formula, case, theory, remark, resonance frequency for phonon scattering [THz]
4H-SiC, "Pd on the C site (Pd_C), 4H, hexagonal C site, charge state +2", r2SCAN + T-matrix, not checked against measurements; the defect's scattering is probably a little low; a weak resonance can come from the cell's size, 2.2